First-principles data

CoFe [Fd-3m] / WC (remark: doubtful) / average DOS within approximately ±0.4 eV of the Fermi level 1.273 states/eV per atom
HfTa$_{3}$O$_{8}$ [Immm] / BLYP / average DOS within approximately ±0.4 eV of the Fermi level 0.430 states/eV per atom
VMo$_{3}$Te$_{2}$S$_{6}$ [Pm], -0.8% uniaxial strain along [100] / rVV10 / average DOS within approximately ±0.4 eV of the Fermi level 0.423 states/eV per atom / E$_{strained}$ − E$_{unstrained}$ 0.623 meV per atom / σ$_{uniaxial}$ (tensile > 0) -1.200 GPa
zirconium(IV) telluride [Cmce] / PBE+D3(BJ) / average DOS within approximately ±0.4 eV of the Fermi level 0.364 states/eV per atom
ZrTiTa4Si12 [P2], on the lattice of ZrTiV4Si12 / LAK / average DOS within approximately ±0.4 eV of the Fermi level 0.212 states/eV per atom
ZrTaSi$_{4}$ [C2/m] / PBEsol / average DOS within approximately ±0.4 eV of the Fermi level 0.394 states/eV per atom
W$_{3}$Mo$_{3}$Co$_{7}$ [R3m], +2% uniaxial strain along [0001] / PBEsol / average DOS within approximately ±0.4 eV of the Fermi level 1.165 states/eV per atom / spin polarization near the Fermi level -4.93 % / highest spin magnetic moment among all atomic sites 0.900 μB / E$_{strained}$ − E$_{unstrained}$ 7.262 meV per atom / σ$_{uniaxial}$ (tensile > 0) 9.295 GPa
V3AlC2 [P63/mmc] / rSCAN / average DOS within approximately ±0.4 eV of the Fermi level 0.483 states/eV per atom
CoIrSi4 [R-3m] / PBE / average DOS within approximately ±0.4 eV of the Fermi level 0.348 states/eV per atom
PtCo$_{7}$Ge$_{7}$Si [Cm] / PBEsol / average DOS within approximately ±0.4 eV of the Fermi level 0.579 states/eV per atom
HfVN2 [P4/mmm], spins ferromagnetic / r²SCAN+rVV10 / average DOS within approximately ±0.4 eV of the Fermi level 0.401 states/eV per atom / spin polarization near the Fermi level 46.88 %
monoclinic Nb$_{6}$C$_{5}$, +4.5% biaxial strain in the (010) plane, other dimensions held / PBEsol / average DOS within approximately ±0.4 eV of the Fermi level 0.367 states/eV per atom / E$_{strained}$ − E$_{unstrained}$ 81.84 meV per atom / average of the two in-plane principal stresses (tension taken as positive) 21.99 GPa